Compound  Symmetry  Method  Remark  CBM effective mass [m₀]
orthorhombic S3 Se1 Sr4  Cmmm  DFT (r2SCAN)  doubtful  0.41
trigonal Br6 Ca1 Sb1 Tl1  P312  r²SCAN+SOC  -  0.86
trigonal Cl1 P1 S1  P3m1  DFT (LDA)  -  0.69
Cs3LaSc2S6  Cm  vdW-DF3-opt1  doubtful  0.67
YGaSe2  Pm  hybrid DFT (HSE06)  doubtful  0.22
tetragonal Ag1 K1 Nb1 O4 Rb1  I-4  DFT-PBEsol  -  0.65
rhombohedral Cl6 Li1 Na2 Rh1  R3  optB88-vdW  doubtful  3.90
rhombohedral Be1 S1 Se4 Zn4  R3m  hybrid DFT (HSE06)  -  0.17
orthorhombic Br3 I2 In4 Tl1  Imm2  DFT-PBEsol  doubtful  0.24
KTlLi4Nb2S8  Pm  DFT-PBEsol  doubtful  1.89
tetragonal Cd1 Mg1 Te4 Zn2  I-42m  MGGAC  -  0.19
trigonal Cs1 I6 Sc1 Sr1  P312  DFT-PBEsol  doubtful  3.33